According to GGA-PBEsol, the (112̄0) CdZn₄Se₃Te₂ surface [No. 160] (slab thickness = 6.2 Å) has an ionisation energy of 5.49 eV. At the GGA-PBE level, CdZnO2 [R3m] shows a V/N of 14.6 A^3/atom. At the PET-OMAD-S (machine-learned potential) level, the (110) surface of zirconium disilicide (ZrSi₂) [No. 70] (slab thickness = 8.8 Å) shows a surface formation energy of 2.03 J/m². According to GGA-PBE, a neutral phosphorus vacancy defect (Vac_P) (site 3 of 3) in TaNb₃AsP₃ [No. 8] (24-atom host supercell) has a DOS within ~0.4 eV of EF of 0.425 states/eV per atom. According to rev-vdW-DF2, PbSnSe₃ (lead tin selenide) [No. 156] has a V/N of 27.5 A^3/atom. At the GGA-PBEsol level, VSiC₂ [No. 156] shows a single-crystal elastic constant C33 of 371.1 GPa and a single-crystal elastic constant C44 of 62.88 GPa. According to GGA-PBEsol, the (110) surface of Al2MnCu [P4/mmm] (5.9 Å film) has a ⟨dNN⟩ of 2.535 angstrom, an extent of the slab's atomic coordinates along the surface normal of 4.120 angstrom and a minimum interatomic distance of 2.529 angstrom. According to GGA-PBEsol, Sc₃Al₂N₅ (scandium aluminum nitride) [No. 12] has a hole effective mass (harmonic mean over directions) of 0.419 m_0. According to DFT-LDA, the (100) surface of CaBe₂Ge₂ (calcium beryllium germanide) [No. 129] (slab thickness = 4.0 Å) (remark: doubtful: the k-mesh, or the interpolation on it, may be too coarse) has a DOS within ~0.2 eV of EF of 0.394 states/eV per atom. According to DFT-LDA, germanium substituting for aluminum (Ge_Al) in intermetallic Be₂Ir₄GaAl [No. 166] (substituted fraction x = 1/4) (remark: doubtful: it includes the strain energy of another functional's geometry) has a substitution energy of 1.04 eV. At the DFT-LDA level, Si3C5 [Cm] shows a V/N of 11.1 A^3/atom. At the GGA-PBE level, a neutral gallium vacancy defect (Vac_Ga) in Ga₂Al₅As₇ (gallium aluminum arsenide) [No. 1] (28-atom cell, μi = μi(pure element)) (remark: doubtful: it includes the strain energy of another functional's geometry) shows a ΔEf of 3.48 eV. At the PW91 level, the (100) surface of InGa₂N₃ (indium gallium nitride) [No. 36] (slab thickness = 5.0 Å) (remark: doubtful: it includes the strain energy of another functional's geometry) shows a surface formation energy of 1.64 J/m². According to DFT-LDA, a 2D slab of boron nitride (BN) [No. 42] (layer count 1) has a calculated band-gap energy of 4.57 eV. In the lab, BN (hexagonal, P63/mmc) shows a band gap of 5.9 eV (monolayer, 298 K, approximate value). At the MACE-MPA-0+D3(BJ) (machine-learned potential) level, selenium monosulfide (SeS) [No. 5] (remark: doubtful: it relaxed to a cell whose proportions differ from the given one's by over 8%) shows a Debye temperature ΘD from the average sound velocity of 152.8 K. According to GGA-PBE, the (001) alpha-cristobalite silicon(IV) oxide surface (slab thickness = 8.8 Å) has an ionisation energy of 7.80 eV. Experimentally, SiO2 (amorphous) has an ionisation energy of 9.4 eV. At the r²SCAN level, YScAl₂N₄ (yttrium scandium aluminum nitride) [No. 65] shows a V/N of 11.0 A^3/atom. At the GGA-PBE level, a 2D slab of HfSSe [No. 156] (N = 2 layers) (remark: doubtful) shows an ionisation energy of 5.99 eV. According to vdW-DF-cx, a neutral Ca-on-Sr antisite (site 2 of 2) in Sr4CaCl10 [Immm] (30-atom cell) has a calculated largest energy gap near the Fermi level of 5.471 eV and a calculated electronic gap between occupied and empty levels of 5.471 eV. At the r²SCAN level, a (110) slab of nickel monoaluminide (NiAl) (~12 Å thick, outermost Al replaced by Sn) shows a DOS within ~0.2 eV of EF of 0.487 states/eV per atom. According to DFT-LDA, the (101̄0) surface of InAlO₃ (indium aluminum oxide) [No. 194] (slab thickness = 8.5 Å) has an electron affinity (EA) of 4.77 eV. According to r²SCAN, a neutral C vacancy in γ-MoC [P-6m2] (36-atom cell, Mo-rich) has a ΔEf of 1.77 eV. According to GGA-PBEsol, rhombohedral BiFeO3 [R3c] (remark: not the ground state) has a net spin moment of 0.74 μ_B/atom. Measurements on BiFeO3 (perovskite) find a saturation moment per atom of 0.01 μB (in a saturating field, 5 K, weak ferromagnetism of canted antiferromagnet, epitaxial film, SQUID magnetometry). According to MACE-MPA-0 (machine-learned potential), KRbSn₂O₃ (potassium rubidium tin oxide) [No. 166] has a V/N of 24.5 A^3/atom.